r²SCAN run on Nb0.5V0.5Pt2 [Immm, no. 71], random solid solution finished: V/N = 15 Å3/atom
r2SCAN+rVV10 with HSE06 band edges run on Mg3ZnSe4 [P-43m, no. 215], native Se interstitial (Se_i) finished: unpaired-electron count n_unp at a net charge of +1 = 1, unpaired-electron count n_unp at a net charge of 0 = 0.00, unpaired-electron count n_unp at a net charge of -2 = 0.00
r²SCAN run on W2CoB2(001) surface [Immm, no. 71], CoB2 termination above W finished: work function φ = 5.2 eV
r²SCAN run on Sc2NiIrAl4 [Amm2], (100) surface, ending in Al over ScIr finished: work function φ = 3.9 eV
HSE run on Ni4TiGeO8(311) surface [F-43m, no. 216], half a layer of Ni termination above 4 O and Ti, from the bulk band edges finished: valence band maximum below the vacuum level = 6.5 eV
r²SCAN run on HfNb8(310) surface [C2/m, no. 12], HfNb8 termination above HfNb8 finished: work function φ = 4.5 eV
r²SCAN run on InTi4N3 [P63/mmc], (10-11) surface, ending in In over Ti, Ti, N, TiN, In, N, Ti, Ti, Ti (out of TiN), Ti, N, N, N and TiN finished: work function φ = 3.5 eV
r²SCAN run on Cu3Ti2Ta2O12(001) surface [C2/m, no. 12], 2 O termination above Cu2Ti2O2, from the bulk band edges finished: electron affinity = 5.3 eV